According to DFT (LDA), MoNb2CN2 (space group P3m1) has a density of states within about 0.2 eV of the Fermi level of 0.518 states/eV per atom.

According to DFT-PBEsol, bcc Ir has a density of states within about 0.2 eV of the Fermi level of 2.018 states/eV per atom, a mean Fermi velocity of 3.464 10⁵ m/s, a spin polarisation near the Fermi level of -9.44 %, a largest spin moment on one atom of 0.358 μB and an energy relative to the fcc structure of 678.6 meV/atom.

At the DFT-PBE level, Al2GaN2As (space group P3m1) shows a density of states within about 0.2 eV of the Fermi level of 0.193 states/eV per atom.

At the DFT-PBEsol level, RuFe (space group Cmmm) (pressurized to 8 GPa) shows a density of states within about 0.2 eV of the Fermi level of 1.276 states/eV per atom, a mean Fermi velocity of 3.691 10⁵ m/s, a spin polarisation near the Fermi level of 1.76 % and a largest spin moment on one atom of 2.646 μB.

According to DFT-PBEsol, LaRhAs (space group I41md) has a density of states within about 0.2 eV of the Fermi level of 0.539 states/eV per atom.

According to r²SCAN+D3(BJ), In2GaSe2S2 (space group P3m1) has a density of states within about 0.2 eV of the Fermi level of 0.430 states/eV per atom.

According to vdW-DF-cx, Ni3Au3Sn2 (space group Amm2) (on the lattice of Ni3Cu3Sn2) has a density of states within about 0.2 eV of the Fermi level of 0.496 states/eV per atom.

According to DFT-PBEsol, Mo2Co (space group Fm-3m) (pressurized to 5 GPa) has a density of states within about 0.2 eV of the Fermi level of 1.320 states/eV per atom and a mean Fermi velocity of 3.309 10⁵ m/s.

According to DFT-PBEsol, MoMnP2 (space group P-3m1) (on the lattice of CrMnP2) has a density of states within about 0.2 eV of the Fermi level of 0.450 states/eV per atom, a mean Fermi velocity of 3.930 10⁵ m/s, a spin polarisation near the Fermi level of -5.89 % and a largest spin moment on one atom of 1.286 μB.

At the DFT-r2SCAN level, ordered FeS0.5Se0.5 (space group P4mm) shows a density of states within about 0.2 eV of the Fermi level of 0.573 states/eV per atom and a mean Fermi velocity of 2.918 10⁵ m/s.

At the optB88-vdW level, Sn2SbAuTe5 (space group P3m1) (cell parameters taken from Ge2SbAuTe5) shows a density of states within about 0.2 eV of the Fermi level of 0.444 states/eV per atom.

According to AM05, ordered WGe0.5Si1.5 (space group Amm2) (+2% [100] uniaxial strain) (remark: doubtful: the k-mesh, or the interpolation on it, may be too coarse) has a density of states within about 0.2 eV of the Fermi level of 0.124 states/eV per atom.

According to DFT (LDA), simple cubic Sb (pressurized to 1.5 GPa) has a density of states within about 0.2 eV of the Fermi level of 0.478 states/eV per atom and a mean Fermi velocity of 15.92 10⁵ m/s.

According to DFT-PBE, Ni3Sn4 (space group C2/m) has a density of states within about 0.2 eV of the Fermi level of 0.405 states/eV per atom.

At the rev-vdW-DF2 level, TaMoSTe3 (space group P3m1) (-3.6% [1-100] uniaxial strain, lateral dimensions fixed) shows a density of states within about 0.2 eV of the Fermi level of 0.612 states/eV per atom, an energy relative to the unstrained cell of 13.85 meV/atom and a uniaxial stress, positive in tension of -5.041 GPa.

According to DFT (LDA), ZrNbNi2 (space group Pm) has a density of states within about 0.2 eV of the Fermi level of 1.103 states/eV per atom and a mean Fermi velocity of 1.879 10⁵ m/s.